Pd2Al3 (space group P-3m1), Pd-Al divacancy by r2SCAN meta-GGA (remark: not checked against measurements; a lower path may exist) -> ΔVm for basal-plane hops -7.3 Å^3, unstable-mode frequency (magnitude) at the saddle point for a jump in the ab plane 2.5 THz
gaseous Fe(PF3)3, name: tris(trifluorophosphine)iron by PBE0-D3(BJ)//ωB97X-D3(BJ) (remark: not checked against measurements; a ground state's spin is unsure) -> EA_ad 1.98 eV, vertical detachment energy of the anion 2.27 eV
Ta (space group Im-3m), (9 9 -2) surface, unreconstructed, vicinal to (110) by LDA on rescaled PBEsol geometries (remark: not checked against measurements) -> surface energy 2.83 J m⁻²
C in an interstitial site at the coincidence boundary between MoSi2(110) (tetragonal) and SiC(111) (3C polytype, Si-terminated), area per solute 0.71 nm², supercell with 4:9 surface cells, rotation angle 0.1°, in-plane strains in SiC of -2% and -2.3% by DFT (PBEsol) (remark: the same calculation in r2SCAN missed its lab check; an idealized interface, with no sites tried inside the SiC) -> ΔW_sep per solute atom (Rice-Wang), solute on the MoSi2 fracture surface, negative for embrittlement 0.30 eV
gas-phase dissociative ionization e⁻ + IrMeF → IrMe + F⁺ + 2 e⁻ by ωB97M-V//ωB97X-D3(BJ) (remark: not checked against measurements; a ground state's spin is unsure) -> reaction threshold energy from thermochemistry at 0 K 21.51 eV
amorphous phase of InGaZnO4 (3 K/ps quench), O atom (bonded to 1 In and 3 Zn; 2.88 Å from the defect) at an O vacancy (charge +2; the missing O was bonded to 1 In, 1 Ga and 1 Zn; nearest metals Zn at 2.2 Å, Ga at 2.5 Å, In at 2.7 Å, Ga at 3.2 Å and In at 3.4 Å) by HSE06 on r2SCAN geometries (remark: such values missed their lab check; a learned potential made the glass) -> nuclear quadrupole coupling constant C_Q of ¹⁷O -2.72 MHz
dissociative electron ionisation of an isolated MoO2Br molecule giving neutral MoO2, Br⁺ and 2 outgoing electrons by B2GP-PLYP-D3(BJ)//ωB97X-D3(BJ) (remark: not checked against measurements) -> reaction threshold energy from thermochemistry at 0 K 15.73 eV
polar orthorhombic (Pca21) HfO2 with Zr on 75% of the cation sites, with the dopants filling adjacent cation planes in turn, normal to the polar phase's c axis, stress-free, Zr24Hf8O64 cell, single domain, axis 1 the long one and 3 along the polarization as counted from fluorite by HSE06 hybrid DFT (remark: not checked against measurements) -> elastic stiffness constant C44 92 GPa, elastic stiffness constant C55 86 GPa, elastic stiffness constant C66 126 GPa
Gd-doped wurtzite AlN with Gd on 16.7% of cation sites, biaxially strained (-1%) (0001) film, single Al40Gd8N48 SQS, coherent polarization reversal through the layered hexagonal phase by r2SCAN meta-GGA -> c-axis spontaneous polarization, half the polarization change on switching 126.0 μC/cm²
o-ZrO2 (Pca2₁, polar), on a (111) polar-phase template at +1% epitaxial strain, each phase in its own minimum-energy orientation by r2SCAN meta-GGA (remark: not checked against measurements) -> energy relative to the polar orthorhombic Pca2_1 film 0.0 meV per formula unit
free pair of neutral molybdenum and silver atoms, lowest electronic state found, classical scattering, repulsive part of the potential, Mo projectile on a stationary Ag target, lab-frame energy by scalar-relativistic r2SCAN (remark: not checked against measurements) -> Sn(E = 189 eV) 458 eV Å², Sn(E = 567 eV) 881 eV Å², Sn(E = 1890 eV) 1700 eV Å², Sn(E = 5669 eV) 2770 eV Å²
t-Hf0.5Zr0.5O2:Y (P42/nmc) with 12.5% Y on the cation sublattice and 3.12% charge-compensating V_O on the O sublattice, εxx = εyy = +2% referred to the polar phase's (001) plane, this phase's own lowest-energy orientation, one SQS realization, Hf14Zr14Y4O62 by r2SCAN+rVV10 (remark: not checked against measurements; the tetragonal cell is distorted, and is tetragonal only on average) -> calculated electronic band gap (counting any defect levels) 4.37 eV
gas-phase reaction [LaCl3]2 → 2 LaCl3 by a collision-limit estimate on r2SCAN-D4//PBE0-D3(BJ) (remark: not checked against measurements) -> maximum possible log10 k∞ at 200 °C, k∞ in s⁻¹ -1.2, maximum possible log10 k∞ at 300 °C, k∞ in s⁻¹ 2.4, maximum possible log10 k∞ at 400 °C, k∞ in s⁻¹ 4.9
Rh6Sn5B2 (space group P-62m), r2SCAN structure by DFT (PBEsol) -> ρ₀λ product along a (constant mean free path approximation) 23.9 ×10⁻¹⁶ Ω m², resistivity–mean free path product for transport along c, constant-λ approximation 22.1 ×10⁻¹⁶ Ω m², product of bulk resistivity and electron mean free path ρ0λ (constant λ, conductivity averaged over directions) 23.3 ×10⁻¹⁶ Ω m²
surface reaction CH2CHCHCHO(ads) + O(ads) → CH2CHCHCO(ads) + OH(ads) on Ru(0001) by r2SCAN+rVV10//rev-vdW-DF2 (remark: not checked against measurements) -> energy change of the surface reaction, each species adsorbed on its own 0.45 eV
a 3-atom Ag cluster on bare Si(100), with buckled dimers (p(2×2)), lowest form found, unreacted with the surface by DFT (PBEsol) (remark: the same calculation in r2SCAN+rVV10 missed its lab check; may include a change of the surface itself) -> energy gain per atom on clustering of isolated adatoms (positive if clustering is favourable) 0.12 eV, energy cost of splitting off one atom as an isolated adatom 0.16 eV, per-atom energy with the bulk metal as zero 0.36 eV, Eb = (E_slab + n E_atom − E_cluster/slab)/n 2.73 eV
W(CH3)2(CH) adsorbed on W(110) by optB88-vdW//rev-vdW-DF2 (remark: the same calculation in rev-vdW-DF2 missed its lab check) -> reaction energy of formation from solid tungsten, gaseous CH4 and gaseous H2 1.25 eV
overall reaction NbF5(g) + (5/3) SiH3CH3(g) → Nb(s) + (5/3) SiF3CH3(g) + (5/2) H2(g) by r2SCAN+rVV10//rev-vdW-DF2 (remark: this method missed its lab check, putting depositions too far uphill) -> electronic energy change of the reaction, ΔE -2.31 eV, reaction free energy at 200 °C with each gas at 1 bar -3.00 eV, reaction free energy at 300 °C with each gas at 1 bar -3.13 eV, reaction free energy at 400 °C with each gas at 1 bar -3.27 eV
gaseous TeBr2⁻, doublet, anion of: tellurium dibromide by ωB97X-D3(BJ) -> energy of zero-point vibrations 0.023 eV
α-cristobalite SiO2(101) with 4.9 single silanols per nm², band of the Si-O stretch of OH bonded to Si (mixed with the bend of OH bonded to Si; motion of the slab's own bonds; 4 modes per cell) at the reacting site before the step O-H* + SiH2I2 → O-SiH2I* + HI, 1.6 nm² cell by r2SCAN+rVV10 (remark: such values missed their lab check in r2SCAN+rVV10) -> intensity-weighted mean harmonic frequency 915 cm^-1, harmonic wavenumber after deuteration (H → D) 868 cm^-1
Y-doped rutile TiO2 with 2 Y replacing Ti and 1 O vacancy per 24 formula units, minimum-energy configuration among those examined, no residual stress, sp. gr. P1, rutile parent-cell axes (a ≤ b) by DFT (PBEsol) (remark: not checked against measurements; the rutile cell can't hold a distortion that may lower it) -> a-axis lattice constant 4.650 Å, lattice constant b 4.665 Å, c-axis length 2.999 Å, formula-unit volume 32.50 Å^3, largest absolute difference between a cell angle and 90° 2.6 °
MgO (space group Fm-3m), Mg knock-on, 184-atom simulation box at 0 K, 6 bonded O neighbours, knock-on along [-0.1 0.11 -1] at 8° to the direction towards one of them, O atom 2.1 Å forward along the recoil axis and 0.3 Å off it by r2SCAN molecular dynamics -> greatest distance of the primary recoil atom from its original site for an initial kinetic energy of 61.6 eV 2.01 Å, greatest distance of the primary recoil atom from its original site for an initial kinetic energy of 74 eV 2.30 Å, greatest distance of the primary recoil atom from its original site for an initial kinetic energy of 88.7 eV 4.78 Å, greatest distance of the primary recoil atom from its original site for an initial kinetic energy of 97.2 eV 4.71 Å, greatest distance of the primary recoil atom from its original site for an initial kinetic energy of 106 eV 4.33 Å
organosilicate glass (SiCOH) with one methyl group to three Si (modelled as Si30C10O55H30), one NO molecule by r2SCAN+rVV10 (remark: not checked against measurements; the glass is a bond-switching model; the search can miss sites where the gas takes an electron or reacts; in some cells the gas only turns or shifts at the saddle, or the top is approximate, as no saddle converged, or the barrier is only a lower bound for its path) -> median activation energy of permeability for 5 model cells (peak of the lowest-barrier path across the glass, gas-phase reference) 0.25 eV, permeation barrier including zero-point energy, from the gas phase to the top of the easiest path through the glass (median over 5 cells) 0.29 eV
Si40C44H60 model of a-SiC:H at 42 at% H, reaction Si-H + HF → Si-F + H2 of one molecule with one Si-H bond, at one 1.48 Å bond picked as typical, with the attacked Si bonded to 1 H and 3 C, and the leaving H to 1 Si, before the molecule comes by r2SCAN+rVV10 (remark: the glass is a bond-switching model) -> Bader effective charge of the Si being attacked 2.72 e, Bader effective charge of the departing H atom -0.67 e